Computed values

| compound | space group | system | theory | result | experimental value |
|---|---|---|---|---|---|
| 1T-HfS2 | P-3m1 | Br substituting for S, under -3% of biaxial strain in the (0001) plane, 1 in 18 | PBE+D3(BJ) | lattice constant a 3.497 Å; lattice constant c 5.892 Å; mean distance from the doped site to its 3 nearest neighbours 2.745 Å; change in volume per atom 1.220 % | - |
| zinc-blende gallium arsenide | - | - | PBEsol | longitudinal speed of sound in a polycrystal 4.896 km/s; transverse speed of sound in a polycrystal 2.849 km/s; elastic Debye temperature 332.5 K | longitudinal speed of sound = 5.24 km/s, transverse speed of sound = 3.35 km/s (single crystal, 300 K, piezoelectrically active shear mode), Debye temperature = 345 K |
| FeSi-type ruthenium monosilicide(001) | - | slab thickness = 9.5 Å | PBE | surface energy 2.11 J/m2 | - |
| germanium selenide (GeSe) | - | two-dimensional structure | MS2 | computed band gap 1.23 eV | - |